Computed values

- chlorine at the [1-10] tilt Σ11 (113) symmetric coincidence-site-lattice grain boundary in FCC Ir, 0.86 nm² per solute atom: DFT-PBEsol (remark: the same calculation in r2SCAN missed its lab check) lowest segregation energy, referenced to a substitutional site in bulk Ir (negative values favour segregation) -1.13 eV